Ga2AlAs3 in P3m1 by GW (G0W0 from PBE) -> calculated band gap 1.2 eV
TiIrO4 in P21/c by GGA-PBE -> calculated band gap 0.0 eV